Computed values

PBEsol on r2SCAN+rVV10 geometries gives a free-standing fluorite (Fm-3m) CeO2(111) slab with 5 cation layers (with 5 H2O taken up on each face per 51 Å² cell) (remark: not checked against measurements) an energy relative to the bulk cubic (fluorite, Fm-3m) phase and free H2O at 0 K of -117.5 meV per cation.